Relaxed structures from a DFT study of the reaction O-GaEt2* + H2O → O-GaEt(OH)* + C2H6 (co-reactant's ligand exchange; following O-H* + GaEt3 → O-GaEt2* + C2H6; the grafted Ga is bonded to one O and one OH of the surface) on hydroxylated monoclinic HfO2(-111), with 2.3 terminal OH and 2.3 bridging OH per nm²

They can include metastable forms and reference structures, such as a clean host or a free molecule. Learned potentials proposed many of the starting structures, and made any amorphous part.

A slab (C4GaH23Hf36O79), relaxed in r2SCAN+rVV10 with the first 45 atoms held:
143
Lattice="11.8704 0 0 -4.9449 11.0328 0 0 0 27.5" pbc="T T F"
H 5.751 0.775 6.004
H 0.148 4.439 6
H 6.411 8.122 6.001
O 6.536 0.742 6.556
O 0.933 4.409 6.553
O 7.196 8.091 6.554
H 7.313 2.317 6.789
H 1.708 5.995 6.787
H -3.897 9.674 6.787
O 7.827 3.063 7.194
O 2.221 6.74 7.193
O -3.384 10.418 7.194
O 10.59 0.437 7.717
O 4.985 4.115 7.717
O -0.62 7.793 7.717
O 4.18 0.523 7.891
O -1.425 4.201 7.891
O 4.84 7.878 7.891
O 1.743 1.992 8.309
Hf 9.5 2.307 8.263
O 8.008 5.67 8.308
Hf 3.895 5.984 8.263
O 2.403 9.348 8.307
Hf -1.71 9.662 8.263
Hf 6.26 0.164 8.485
O 8.253 0.694 8.528
Hf 3.756 2.563 8.468
Hf 0.655 3.841 8.484
O 2.648 4.372 8.528
Hf -1.849 6.241 8.467
Hf 6.92 7.519 8.484
O -2.957 8.05 8.527
Hf 4.416 9.918 8.467
Hf 0.508 0.409 8.787
Hf 6.774 4.087 8.787
Hf 1.168 7.764 8.787
O 5.817 2.116 9.188
O 0.213 5.793 9.187
O 6.478 9.47 9.187
O -0.556 2.245 9.378
O 5.71 5.923 9.378
O 0.104 9.6 9.378
O 8.502 3.201 9.728
O 2.897 6.879 9.728
O -2.708 10.556 9.728
O 3.697 2.775 10.436
O -1.901 6.445 10.433
O 4.366 10.136 10.436
O 6.613 0.149 10.796
O 1.016 3.825 10.792
O 7.278 7.517 10.782
O 0.206 0.297 10.942
O 6.47 3.98 10.942
O 0.866 7.652 10.941
Hf 5.478 1.99 11.315
Hf -0.102 5.649 11.294
Hf 6.146 9.334 11.295
Hf -0.266 2.282 11.547
Hf 5.999 5.962 11.545
Hf 0.39 9.634 11.541
O 4.217 0.409 11.602
O -1.379 4.093 11.602
O 4.876 7.773 11.576
O 9.629 1.679 11.686
O 4.031 5.358 11.702
O -1.593 9.036 11.677
Hf -2.7 10.854 11.746
Hf 8.513 3.506 11.751
Hf 2.91 7.168 11.755
Hf 8.363 0.118 11.985
Hf 2.775 3.784 12.012
Hf -2.847 7.467 11.977
O 8.033 5.485 12.343
O 1.764 1.795 12.361
O 2.432 9.15 12.351
O 7.243 1.954 12.502
O 1.635 5.621 12.515
O -3.989 9.304 12.531
O -1.053 6.678 12.844
O 4.527 2.962 12.871
O 5.206 10.331 12.873
O -0.287 2.543 13.58
O 6.011 6.331 13.558
O 0.378 9.896 13.572
O 8.84 3.534 13.905
O 3.2 7.208 13.92
O -2.406 10.867 13.898
O 2.426 3.656 14.119
O -3.161 7.359 14.084
O 3.074 11.03 14.087
Hf 1.466 1.685 14.511
Hf 7.721 5.394 14.513
Hf 2.132 9.033 14.49
Hf 7.596 1.958 14.741
O -0.01 5.076 14.747
O 5.605 1.39 14.784
O 6.507 3.787 14.795
Hf 1.991 5.614 14.806
Hf -1.104 6.886 14.804
Hf -3.611 9.301 14.754
Hf 5.144 10.581 14.839
Hf 4.472 3.211 14.908
O 6.286 8.78 14.894
O 0.248 0.105 14.999
Hf -1.259 3.479 15.042
O 0.9 7.458 15.008
Hf -0.602 10.836 15.03
Hf 5.023 7.146 15.071
O 9.631 1.573 15.426
O 4.049 5.274 15.404
O -1.551 8.937 15.425
O 3.902 9.036 15.535
O 3.235 1.606 15.566
O -2.341 5.351 15.574
O 0.414 2.713 16.104
O 6.661 6.292 16.064
O 1.077 10.065 16.112
H 0.931 3.464 16.501
H 1.579 10.788 16.531
O 1.701 5.013 16.734
O 7.244 1.663 16.778
O -3.73 8.774 16.822
H 5.946 2.609 17.141
O 5.152 3.228 17.088
H -2.812 8.733 17.118
H 5.532 4.114 17.178
H 8.027 1.676 17.336
H 2.489 4.941 17.279
H 5.919 10.098 17.305
Ga 7.113 7.31 17.621
H 4.541 7.824 17.568
H 7.984 4.358 17.701
C 5.397 8.154 18.177
C 5.434 9.683 18.2
H -2.489 6.381 18.279
H 4.438 10.124 18.295
C 8.021 4.765 18.716
C 8.377 6.253 18.698
H 6.044 10.048 19.029
H 7.043 4.586 19.173
H 5.153 7.779 19.176
H 8.748 4.171 19.278
H 8.415 6.645 19.718

A slab (C4GaH21Hf36O78), relaxed in r2SCAN+rVV10 with the first 45 atoms held:
140
Lattice="11.8704 0 0 -4.9449 11.0328 0 0 0 27.5" pbc="T T F"
H 5.751 0.775 6.004
H 0.148 4.439 6
H 6.411 8.122 6.001
O 6.536 0.742 6.556
O 0.933 4.409 6.553
O 7.196 8.091 6.554
H 7.313 2.317 6.789
H 1.708 5.995 6.787
H -3.897 9.674 6.787
O 7.827 3.063 7.194
O 2.221 6.74 7.193
O -3.384 10.418 7.194
O 10.59 0.437 7.717
O 4.985 4.115 7.717
O -0.62 7.793 7.717
O 4.18 0.523 7.891
O -1.425 4.201 7.891
O 4.84 7.878 7.891
O 1.743 1.992 8.309
Hf 9.5 2.307 8.263
O 8.008 5.67 8.308
Hf 3.895 5.984 8.263
O 2.403 9.348 8.307
Hf -1.71 9.662 8.263
Hf 6.26 0.164 8.485
O 8.253 0.694 8.528
Hf 3.756 2.563 8.468
Hf 0.655 3.841 8.484
O 2.648 4.372 8.528
Hf -1.849 6.241 8.467
Hf 6.92 7.519 8.484
O -2.957 8.05 8.527
Hf 4.416 9.918 8.467
Hf 0.508 0.409 8.787
Hf 6.774 4.087 8.787
Hf 1.168 7.764 8.787
O 5.817 2.115 9.188
O 0.213 5.793 9.187
O 6.478 9.47 9.187
O -0.555 2.245 9.378
O 5.71 5.923 9.378
O 0.105 9.6 9.378
O 8.502 3.201 9.728
O 2.897 6.879 9.728
O -2.708 10.556 9.728
O 3.699 2.767 10.434
O -1.907 6.442 10.434
O 4.363 10.129 10.437
O 6.614 0.146 10.79
O 1.008 3.824 10.784
O 7.276 7.514 10.788
O 0.206 0.296 10.942
O 6.469 3.978 10.939
O 0.864 7.654 10.938
Hf 5.493 1.978 11.296
Hf -0.111 5.652 11.293
Hf 6.146 9.335 11.298
Hf -0.269 2.277 11.548
Hf 5.999 5.958 11.547
Hf 0.391 9.63 11.544
O 4.223 0.413 11.611
O -1.38 4.091 11.618
O 4.882 7.77 11.599
O 9.628 1.68 11.686
O 4.025 5.358 11.683
O -1.593 9.037 11.678
Hf -2.696 10.855 11.748
Hf 8.51 3.501 11.759
Hf 2.91 7.17 11.756
Hf 8.363 0.119 11.992
Hf 2.756 3.796 11.984
Hf -2.85 7.465 11.985
O 1.77 1.795 12.355
O 8.03 5.478 12.355
O 2.43 9.147 12.355
O 7.237 1.953 12.5
O 1.631 5.625 12.5
O -3.981 9.308 12.531
O 4.546 3.001 12.845
O -1.053 6.682 12.842
O 5.212 10.341 12.868
O -0.278 2.536 13.579
O 5.99 6.263 13.571
O 0.373 9.886 13.573
O 8.805 3.522 13.926
O 3.201 7.189 13.924
O -2.4 10.882 13.914
O 2.424 3.659 14.082
O -3.168 7.349 14.086
O 3.082 11.022 14.082
Hf 1.471 1.69 14.513
Hf 7.715 5.379 14.541
Hf 2.132 9.028 14.5
O 5.596 1.387 14.739
O -0.008 5.068 14.733
Hf 7.592 1.929 14.802
Hf 4.493 3.209 14.808
Hf 1.99 5.605 14.803
Hf -1.104 6.881 14.803
Hf -3.612 9.299 14.757
Hf 5.147 10.574 14.837
O 6.283 8.769 14.861
O 0.255 0.102 15.001
Hf -1.263 3.471 15.037
O 6.501 3.758 14.977
O 0.9 7.449 15.006
Hf -0.59 10.827 15.036
Hf 5.028 7.131 15.08
O 9.666 1.57 15.416
O 4.052 5.233 15.412
O -1.553 8.93 15.419
O 3.908 9.023 15.533
O 3.264 1.661 15.576
O -2.334 5.346 15.571
O 0.421 2.718 16.1
O 6.684 6.334 16.051
O 1.081 10.067 16.098
H 0.932 3.47 16.501
H 1.598 10.814 16.498
O 7.302 1.352 16.734
O 1.692 5.027 16.734
O -3.739 8.791 16.825
H -2.823 8.753 17.128
H 8.09 1.33 17.284
H 2.479 4.985 17.283
H 5.913 10.088 17.286
Ga 7.118 7.308 17.634
H 4.546 7.803 17.572
H 7.947 4.361 17.693
H -2.472 6.389 18.219
C 5.398 8.151 18.178
C 5.42 9.681 18.18
H 4.419 10.113 18.258
C 8.058 4.766 18.703
C 8.411 6.255 18.674
H 6.018 10.063 19.011
H 8.822 4.173 19.215
H 7.11 4.583 19.216
H 5.152 7.788 19.182
H 8.486 6.647 19.693

A slab (C4GaH21Hf36O78), relaxed in r2SCAN+rVV10 with the first 45 atoms held:
140
Lattice="11.8704 0 0 -4.9449 11.0328 0 0 0 27.5" pbc="T T F"
H 5.751 0.775 6.004
H 0.148 4.439 6
H 6.411 8.122 6.001
O 6.536 0.742 6.556
O 0.933 4.409 6.553
O 7.196 8.091 6.554
H 7.313 2.317 6.789
H 1.708 5.995 6.787
H -3.897 9.674 6.787
O 7.827 3.063 7.194
O 2.221 6.74 7.193
O -3.384 10.418 7.194
O 10.59 0.437 7.717
O 4.985 4.115 7.717
O -0.62 7.793 7.717
O 4.18 0.523 7.891
O -1.425 4.201 7.891
O 4.84 7.878 7.891
O 1.743 1.992 8.309
Hf 9.5 2.307 8.263
O 8.008 5.67 8.308
Hf 3.895 5.984 8.263
O 2.403 9.348 8.307
Hf -1.71 9.662 8.263
Hf 6.26 0.164 8.485
O 8.253 0.694 8.528
Hf 3.756 2.563 8.468
Hf 0.655 3.841 8.484
O 2.648 4.372 8.528
Hf -1.849 6.241 8.467
Hf 6.92 7.519 8.484
O -2.957 8.05 8.527
Hf 4.416 9.918 8.467
Hf 0.508 0.409 8.787
Hf 6.774 4.087 8.787
Hf 1.168 7.764 8.787
O 5.817 2.116 9.188
O 0.213 5.793 9.187
O 6.478 9.47 9.187
O -0.556 2.245 9.378
O 5.71 5.923 9.378
O 0.104 9.6 9.378
O 8.502 3.201 9.728
O 2.897 6.879 9.728
O -2.708 10.556 9.728
O 3.698 2.767 10.434
O -1.907 6.442 10.434
O 4.363 10.129 10.437
O 6.614 0.146 10.79
O 1.008 3.824 10.784
O 7.276 7.514 10.788
O 0.206 0.296 10.941
O 6.469 3.978 10.939
O 0.864 7.654 10.938
Hf 5.493 1.978 11.296
Hf -0.111 5.652 11.293
Hf 6.146 9.335 11.298
Hf -0.269 2.277 11.548
Hf 5.999 5.958 11.547
Hf 0.39 9.63 11.544
O 4.223 0.413 11.611
O -1.38 4.091 11.617
O 4.882 7.77 11.599
O 9.628 1.68 11.686
O 4.025 5.357 11.683
O -1.593 9.037 11.678
Hf -2.697 10.855 11.748
Hf 8.509 3.501 11.759
Hf 2.909 7.17 11.756
Hf 8.363 0.119 11.991
Hf 2.756 3.796 11.984
Hf -2.85 7.464 11.985
O 1.769 1.795 12.355
O 8.029 5.478 12.355
O 2.43 9.147 12.354
O 7.237 1.953 12.5
O 1.631 5.625 12.499
O -3.981 9.307 12.531
O 4.546 3.001 12.845
O -1.053 6.682 12.842
O 5.212 10.341 12.867
O -0.279 2.537 13.579
O 5.989 6.263 13.572
O 0.373 9.885 13.573
O 8.805 3.522 13.926
O 3.201 7.188 13.924
O -2.4 10.882 13.914
O 2.424 3.658 14.082
O -3.168 7.349 14.086
O 3.081 11.021 14.081
Hf 1.471 1.69 14.513
Hf 7.714 5.379 14.541
Hf 2.131 9.028 14.501
O 5.595 1.387 14.738
O -0.009 5.068 14.732
Hf 7.592 1.928 14.801
Hf 4.493 3.208 14.809
Hf 1.99 5.605 14.803
Hf -1.105 6.88 14.803
Hf -3.612 9.298 14.757
Hf 5.146 10.573 14.836
O 6.283 8.769 14.86
O 0.254 0.101 15
Hf -1.263 3.471 15.037
O 6.5 3.758 14.977
O 0.9 7.449 15.006
Hf -0.59 10.827 15.036
Hf 5.028 7.13 15.081
O 9.665 1.569 15.415
O 4.051 5.233 15.412
O -1.554 8.93 15.419
O 3.908 9.024 15.532
O 3.263 1.66 15.575
O -2.335 5.345 15.572
O 0.42 2.718 16.1
O 6.684 6.335 16.052
O 1.081 10.067 16.097
H 0.931 3.47 16.501
H 1.598 10.815 16.497
O 7.302 1.349 16.733
O 1.691 5.027 16.734
O -3.739 8.793 16.825
H -2.824 8.752 17.127
H 8.09 1.325 17.282
H 2.478 4.985 17.283
H 5.908 10.094 17.294
Ga 7.114 7.312 17.634
H 4.541 7.806 17.568
H 7.907 4.358 17.728
H -2.481 6.374 18.216
C 5.393 8.151 18.177
C 5.414 9.681 18.185
H 4.413 10.112 18.262
C 8.031 4.776 18.731
C 8.404 6.26 18.679
H 6.009 10.06 19.018
H 8.79 4.18 19.247
H 5.147 7.783 19.179
H 7.084 4.615 19.253
H 8.489 6.666 19.692

A slab (C2GaH17Hf36O79), relaxed in r2SCAN+rVV10 with the first 45 atoms held:
135
Lattice="11.8704 0 0 -4.9449 11.0328 0 0 0 27.5" pbc="T T F"
H 5.751 0.775 6.004
H 0.148 4.439 6
H 6.411 8.122 6.001
O 6.536 0.742 6.556
O 0.933 4.409 6.553
O 7.196 8.091 6.554
H 7.313 2.317 6.789
H 1.708 5.995 6.787
H -3.897 9.674 6.787
O 7.827 3.063 7.194
O 2.221 6.74 7.193
O -3.384 10.418 7.194
O 10.59 0.437 7.717
O 4.985 4.115 7.717
O -0.62 7.793 7.717
O 4.18 0.523 7.891
O -1.425 4.201 7.891
O 4.84 7.878 7.891
O 1.743 1.992 8.309
Hf 9.5 2.307 8.263
O 8.008 5.67 8.308
Hf 3.895 5.984 8.263
O 2.403 9.348 8.307
Hf -1.71 9.662 8.263
Hf 6.26 0.164 8.485
O 8.253 0.694 8.528
Hf 3.756 2.563 8.468
Hf 0.655 3.841 8.484
O 2.648 4.372 8.528
Hf -1.849 6.241 8.467
Hf 6.92 7.519 8.484
O -2.957 8.05 8.527
Hf 4.416 9.918 8.467
Hf 0.508 0.409 8.787
Hf 6.774 4.087 8.787
Hf 1.168 7.764 8.787
O 5.817 2.115 9.188
O 0.213 5.793 9.187
O 6.478 9.47 9.187
O -0.555 2.245 9.378
O 5.71 5.923 9.378
O 0.105 9.6 9.378
O 8.502 3.201 9.728
O 2.897 6.879 9.728
O -2.708 10.556 9.728
O 3.695 2.764 10.433
O -1.9 6.443 10.433
O 4.357 10.113 10.433
O 6.609 0.143 10.787
O 1.01 3.827 10.789
O 7.273 7.515 10.794
O 0.206 0.294 10.939
O 6.466 3.978 10.943
O 0.865 7.653 10.938
Hf 5.491 1.98 11.293
Hf -0.107 5.654 11.295
Hf 6.147 9.33 11.293
Hf -0.269 2.276 11.545
Hf 0.388 9.626 11.548
O 4.224 0.411 11.62
O -1.376 4.09 11.618
Hf 5.996 5.96 11.581
O 4.883 7.769 11.615
O 9.626 1.678 11.669
Hf 8.51 3.498 11.748
O 4.021 5.359 11.689
O -1.595 9.036 11.672
Hf -2.696 10.855 11.745
Hf 2.914 7.173 11.76
Hf 8.358 0.121 11.975
Hf 2.756 3.796 11.986
Hf -2.847 7.462 11.979
O 8.047 5.476 12.331
O 1.769 1.791 12.354
O 2.421 9.145 12.361
O 7.235 1.954 12.492
O 1.638 5.636 12.51
O -3.982 9.309 12.534
O 4.541 2.997 12.841
O -1.048 6.684 12.844
O 5.212 10.357 12.843
O -0.285 2.518 13.577
O 5.994 6.225 13.602
O 0.35 9.859 13.585
O 8.812 3.51 13.912
O -2.414 10.872 13.913
O 3.214 7.215 13.97
O 2.411 3.648 14.08
O -3.162 7.342 14.078
O 3.073 11.026 14.055
Hf 1.467 1.683 14.51
Hf 7.723 5.349 14.497
Hf 2.124 9.036 14.511
O 5.586 1.367 14.732
O -0.005 5.064 14.723
Hf -3.635 9.286 14.741
Hf 7.583 1.92 14.79
Hf 4.49 3.201 14.803
Hf 1.996 5.603 14.803
Hf -1.106 6.876 14.807
O 6.256 8.755 14.811
Hf 5.143 10.584 14.8
O 0.248 0.091 15.014
Hf -1.262 3.47 15.031
O 6.501 3.733 14.962
O 0.892 7.449 15.017
Hf -0.609 10.817 15.042
Hf 5.007 7.14 15.179
O 9.656 1.565 15.416
O 4.049 5.203 15.396
O -1.614 8.932 15.466
O 3.255 1.65 15.577
O -2.323 5.331 15.573
O 3.889 9.104 15.57
O 6.787 6.266 16.03
O 0.417 2.715 16.1
O 1.06 10.065 16.108
H 0.932 3.468 16.496
H 1.579 10.819 16.497
O 7.295 1.332 16.726
O 1.691 5.031 16.735
O -3.899 8.785 16.849
H 8.1 1.288 17.249
H -3.019 8.82 17.245
H 2.486 4.999 17.274
O 5.146 7.555 17.343
Ga 7.019 7.256 17.55
H 4.689 8.366 17.588
H -2.092 6.163 18.278
H -2.13 7.756 19.034
C -2.486 6.726 19.129
C 7.856 6.651 19.197
H 7.53 5.62 19.36
H -2.021 6.318 20.029
H 7.474 7.234 20.038

A slab (C2GaH17Hf36O79), relaxed in r2SCAN+rVV10 with the first 45 atoms held:
135
Lattice="11.8704 0 0 -4.9449 11.0328 0 0 0 27.5" pbc="T T F"
H 5.751 0.775 6.004
H 0.148 4.439 6
H 6.411 8.122 6.001
O 6.536 0.742 6.556
O 0.933 4.409 6.553
O 7.196 8.091 6.554
H 7.313 2.317 6.789
H 1.708 5.995 6.787
H -3.897 9.674 6.787
O 7.827 3.063 7.194
O 2.221 6.74 7.193
O -3.384 10.418 7.194
O 10.59 0.437 7.717
O 4.985 4.115 7.717
O -0.62 7.793 7.717
O 4.18 0.523 7.891
O -1.425 4.201 7.891
O 4.84 7.878 7.891
O 1.743 1.992 8.309
Hf 9.5 2.307 8.263
O 8.008 5.67 8.308
Hf 3.895 5.984 8.263
O 2.403 9.348 8.307
Hf -1.71 9.662 8.263
Hf 6.26 0.164 8.485
O 8.253 0.694 8.528
Hf 3.756 2.563 8.468
Hf 0.655 3.841 8.484
O 2.648 4.372 8.528
Hf -1.849 6.241 8.467
Hf 6.92 7.519 8.484
O -2.957 8.05 8.527
Hf 4.416 9.918 8.467
Hf 0.508 0.409 8.787
Hf 6.774 4.087 8.787
Hf 1.168 7.764 8.787
O 5.817 2.115 9.188
O 0.213 5.793 9.187
O 6.478 9.47 9.187
O -0.555 2.245 9.378
O 5.71 5.923 9.378
O 0.105 9.6 9.378
O 8.502 3.201 9.728
O 2.897 6.879 9.728
O -2.708 10.556 9.728
O 3.695 2.764 10.433
O -1.9 6.444 10.433
O 4.357 10.114 10.433
O 6.609 0.142 10.786
O 1.01 3.827 10.789
O 7.273 7.516 10.794
O 0.206 0.294 10.939
O 6.466 3.978 10.943
O 0.865 7.653 10.937
Hf 5.491 1.98 11.294
Hf -0.108 5.654 11.295
Hf 6.147 9.33 11.293
Hf -0.269 2.276 11.545
Hf 0.388 9.626 11.547
O 4.224 0.41 11.619
O -1.376 4.09 11.618
Hf 5.997 5.96 11.581
O 4.883 7.769 11.615
O 9.626 1.678 11.669
Hf 8.511 3.498 11.749
O 4.021 5.359 11.689
O -1.595 9.036 11.672
Hf -2.696 10.854 11.745
Hf 2.915 7.173 11.76
Hf 8.358 0.121 11.975
Hf 2.756 3.796 11.986
Hf -2.848 7.462 11.979
O 8.047 5.476 12.33
O 1.768 1.791 12.353
O 2.422 9.145 12.36
O 7.235 1.954 12.491
O 1.639 5.636 12.509
O -3.982 9.308 12.535
O 4.54 2.997 12.841
O -1.048 6.685 12.843
O 5.212 10.357 12.844
O -0.286 2.517 13.578
O 5.995 6.225 13.602
O 0.35 9.859 13.585
O 8.812 3.51 13.913
O -2.414 10.872 13.913
O 3.214 7.216 13.97
O 2.411 3.648 14.079
O -3.162 7.341 14.078
O 3.073 11.026 14.055
Hf 1.468 1.683 14.51
Hf 7.723 5.349 14.498
Hf 2.124 9.036 14.51
O 5.586 1.367 14.733
O -0.005 5.064 14.721
Hf -3.635 9.286 14.742
Hf 7.582 1.92 14.792
Hf 4.489 3.201 14.803
Hf 1.994 5.604 14.802
Hf -1.107 6.876 14.806
O 6.257 8.755 14.811
Hf 5.143 10.585 14.801
O 0.248 0.09 15.016
Hf -1.261 3.47 15.032
O 6.5 3.733 14.961
O 0.892 7.449 15.016
Hf -0.609 10.817 15.042
Hf 5.007 7.139 15.179
O 9.657 1.564 15.416
O 4.048 5.203 15.395
O -1.613 8.931 15.465
O 3.255 1.651 15.577
O -2.322 5.332 15.574
O 3.889 9.105 15.57
O 6.785 6.265 16.031
O 0.417 2.716 16.1
O 1.06 10.065 16.108
H 0.932 3.469 16.496
H 1.578 10.817 16.499
O 7.295 1.334 16.727
O 1.688 5.031 16.734
O -3.897 8.779 16.85
H -3.017 8.813 17.246
H 8.1 1.291 17.25
H 2.481 5 17.276
O 5.143 7.555 17.342
Ga 7.017 7.255 17.551
H 4.687 8.366 17.586
H -2.004 6.523 18.409
C 7.836 6.657 19.21
H 7.654 5.581 19.283
C -2.534 6.953 19.264
H -2.332 8.028 19.273
H 7.318 7.116 20.056
H -2.074 6.541 20.165

A slab (C2GaH17Hf36O79), relaxed in r2SCAN+rVV10 with the first 45 atoms held:
135
Lattice="11.8704 0 0 -4.9449 11.0328 0 0 0 27.5" pbc="T T F"
H 5.751 0.775 6.004
H 0.148 4.439 6
H 6.411 8.122 6.001
O 6.536 0.742 6.556
O 0.933 4.409 6.553
O 7.196 8.091 6.554
H 7.313 2.317 6.789
H 1.708 5.995 6.787
H -3.897 9.674 6.787
O 7.827 3.063 7.194
O 2.221 6.74 7.193
O -3.384 10.418 7.194
O 10.59 0.437 7.717
O 4.985 4.115 7.717
O -0.62 7.793 7.717
O 4.18 0.523 7.891
O -1.425 4.201 7.891
O 4.84 7.878 7.891
O 1.743 1.992 8.309
Hf 9.5 2.307 8.263
O 8.008 5.67 8.308
Hf 3.895 5.984 8.263
O 2.403 9.348 8.307
Hf -1.71 9.662 8.263
Hf 6.26 0.164 8.485
O 8.253 0.694 8.528
Hf 3.756 2.563 8.468
Hf 0.655 3.841 8.484
O 2.648 4.372 8.528
Hf -1.849 6.241 8.467
Hf 6.92 7.519 8.484
O -2.957 8.05 8.527
Hf 4.416 9.918 8.467
Hf 0.508 0.409 8.787
Hf 6.774 4.087 8.787
Hf 1.168 7.764 8.787
O 5.817 2.116 9.188
O 0.213 5.793 9.187
O 6.478 9.47 9.187
O -0.556 2.245 9.378
O 5.71 5.923 9.378
O 0.104 9.6 9.378
O 8.502 3.201 9.728
O 2.897 6.879 9.728
O -2.708 10.556 9.728
O 3.694 2.764 10.434
O -1.9 6.443 10.433
O 4.357 10.114 10.434
O 6.608 0.142 10.786
O 1.01 3.827 10.789
O 7.273 7.516 10.794
O 0.207 0.294 10.939
O 6.466 3.978 10.942
O 0.865 7.653 10.938
Hf 5.491 1.98 11.293
Hf -0.108 5.653 11.295
Hf 6.147 9.33 11.293
Hf -0.27 2.275 11.545
Hf 0.388 9.626 11.547
O 4.224 0.41 11.62
O -1.376 4.089 11.618
Hf 5.996 5.96 11.58
O 4.883 7.769 11.614
O 9.626 1.677 11.668
Hf 8.51 3.497 11.748
O 4.021 5.358 11.688
O -1.595 9.036 11.671
Hf -2.696 10.854 11.745
Hf 2.914 7.173 11.76
Hf 8.358 0.121 11.976
Hf 2.756 3.796 11.986
Hf -2.848 7.462 11.979
O 8.048 5.476 12.329
O 1.768 1.79 12.354
O 2.422 9.145 12.361
O 7.235 1.953 12.49
O 1.638 5.636 12.509
O -3.982 9.309 12.537
O 4.54 2.997 12.841
O -1.048 6.684 12.843
O 5.212 10.357 12.844
O -0.286 2.516 13.578
O 5.994 6.226 13.599
O 0.349 9.858 13.585
O 8.812 3.509 13.912
O -2.414 10.871 13.914
O 3.213 7.215 13.969
O 2.411 3.648 14.079
O -3.162 7.342 14.078
O 3.073 11.027 14.056
Hf 1.468 1.683 14.51
Hf 7.723 5.349 14.495
Hf 2.124 9.036 14.51
O 5.586 1.366 14.732
O -0.005 5.063 14.721
Hf -3.634 9.285 14.744
Hf 7.583 1.92 14.793
Hf 4.49 3.201 14.803
Hf 1.995 5.603 14.803
Hf -1.106 6.875 14.806
O 6.258 8.756 14.813
Hf 5.143 10.585 14.802
O 0.249 0.09 15.018
Hf -1.261 3.469 15.031
O 6.5 3.732 14.96
O 0.892 7.449 15.016
Hf -0.609 10.818 15.042
Hf 5.008 7.14 15.178
O 9.656 1.565 15.418
O 4.049 5.203 15.395
O -1.616 8.932 15.468
O 3.255 1.65 15.577
O -2.323 5.332 15.572
O 3.89 9.104 15.569
O 6.784 6.264 16.023
O 0.418 2.716 16.1
O 1.06 10.065 16.108
H 0.932 3.468 16.496
H 1.578 10.818 16.5
O 7.291 1.34 16.73
O 1.69 5.032 16.734
O -3.901 8.777 16.863
H 8.091 1.305 17.261
H 2.484 5.001 17.275
O 5.149 7.557 17.34
H -3.026 8.825 17.266
Ga 7.023 7.245 17.549
H 4.696 8.369 17.584
H 8.517 4.675 18.164
H 6.906 4.488 18.836
C 7.883 4.944 19.012
C 7.778 6.466 19.163
H 8.763 6.904 19.348
H 8.308 4.482 19.907
H 7.153 6.732 20.018

A slab (C2GaH17Hf36O79), relaxed in r2SCAN+rVV10 with the first 45 atoms held:
135
Lattice="11.8704 0 0 -4.9449 11.0328 0 0 0 27.5" pbc="T T F"
H 5.751 0.775 6.004
H 0.148 4.439 6
H 6.411 8.122 6.001
O 6.536 0.742 6.556
O 0.933 4.409 6.553
O 7.196 8.091 6.554
H 7.313 2.317 6.789
H 1.708 5.995 6.787
H -3.897 9.674 6.787
O 7.827 3.063 7.194
O 2.221 6.74 7.193
O -3.384 10.418 7.194
O 10.59 0.437 7.717
O 4.985 4.115 7.717
O -0.62 7.793 7.717
O 4.18 0.523 7.891
O -1.425 4.201 7.891
O 4.84 7.878 7.891
O 1.743 1.992 8.309
Hf 9.5 2.307 8.263
O 8.008 5.67 8.308
Hf 3.895 5.984 8.263
O 2.403 9.348 8.307
Hf -1.71 9.662 8.263
Hf 6.26 0.164 8.485
O 8.253 0.694 8.528
Hf 3.756 2.563 8.468
Hf 0.655 3.841 8.484
O 2.648 4.372 8.528
Hf -1.849 6.241 8.467
Hf 6.92 7.519 8.484
O -2.957 8.05 8.527
Hf 4.416 9.918 8.467
Hf 0.508 0.409 8.787
Hf 6.774 4.087 8.787
Hf 1.168 7.764 8.787
O 5.817 2.116 9.188
O 0.213 5.793 9.187
O 6.478 9.47 9.187
O -0.556 2.245 9.378
O 5.71 5.923 9.378
O 0.104 9.6 9.378
O 8.502 3.201 9.728
O 2.897 6.879 9.728
O -2.708 10.556 9.728
O 3.694 2.764 10.434
O -1.9 6.443 10.433
O 4.357 10.114 10.433
O 6.608 0.142 10.786
O 1.01 3.827 10.789
O 7.273 7.516 10.794
O 0.206 0.294 10.939
O 6.466 3.978 10.942
O 0.865 7.653 10.938
Hf 5.491 1.98 11.293
Hf -0.108 5.653 11.296
Hf 6.147 9.33 11.293
Hf -0.269 2.275 11.545
Hf 0.388 9.626 11.547
O 4.223 0.41 11.618
O -1.376 4.089 11.618
Hf 5.996 5.96 11.58
O 4.882 7.769 11.613
O 9.626 1.677 11.668
Hf 8.511 3.497 11.748
O 4.021 5.359 11.688
O -1.596 9.035 11.671
Hf -2.696 10.854 11.745
Hf 2.914 7.173 11.76
Hf 8.358 0.121 11.975
Hf 2.756 3.796 11.986
Hf -2.848 7.462 11.979
O 8.048 5.476 12.329
O 1.768 1.79 12.354
O 2.421 9.145 12.361
O 7.234 1.953 12.49
O 1.638 5.636 12.509
O -3.982 9.309 12.537
O 4.541 2.997 12.841
O -1.048 6.684 12.843
O 5.212 10.356 12.845
O -0.286 2.517 13.578
O 5.994 6.225 13.599
O 0.349 9.858 13.585
O 8.812 3.509 13.912
O -2.414 10.871 13.914
O 3.213 7.215 13.969
O 2.411 3.648 14.079
O -3.162 7.342 14.079
O 3.073 11.027 14.056
Hf 1.468 1.683 14.51
Hf 7.723 5.349 14.496
Hf 2.124 9.036 14.51
O 5.586 1.367 14.732
O -0.005 5.063 14.721
Hf -3.635 9.285 14.744
Hf 7.582 1.92 14.793
Hf 4.489 3.201 14.803
Hf 1.994 5.603 14.803
Hf -1.107 6.874 14.806
O 6.258 8.756 14.815
Hf 5.144 10.585 14.801
O 0.249 0.09 15.018
Hf -1.262 3.469 15.032
O 6.501 3.732 14.96
O 0.892 7.449 15.016
Hf -0.609 10.818 15.042
Hf 5.007 7.139 15.178
O 9.657 1.564 15.416
O 4.049 5.203 15.393
O -1.615 8.932 15.468
O 3.255 1.65 15.577
O -2.323 5.331 15.572
O 3.889 9.105 15.568
O 6.784 6.265 16.024
O 0.418 2.716 16.1
O 1.06 10.065 16.108
H 0.932 3.467 16.497
H 1.578 10.817 16.5
O 7.294 1.341 16.73
O 1.691 5.031 16.734
O -3.898 8.777 16.864
H 8.098 1.298 17.254
H 2.486 5 17.273
O 5.143 7.556 17.338
H -3.021 8.823 17.264
Ga 7.019 7.25 17.548
H 4.688 8.368 17.578
H 7.418 4.424 18.533
H 8.815 6.475 19.117
C 7.724 6.486 19.188
C 7.181 5.067 19.385
H 6.095 5.067 19.492
H 7.472 7.125 20.038
H 7.599 4.599 20.28
